fluorinated m-HfO₂(-111) slab with 18.3 F atoms per nm² of surface, F atom (bonded to C; F-C 1.31 Å; one of 4 alike) of intact adsorbed hexafluorobutadiene, θ = 0.76 nm⁻²; HSE06 ΔSCF on r²SCAN+rVV10 geometries (remark: not checked against measurements; the surface is metastable, as it has a lower form); ΔBE F 1s vs. gaseous C₄F₆ reference (F bonded to C, r(F–C) 1.31 Å): -0.57 eV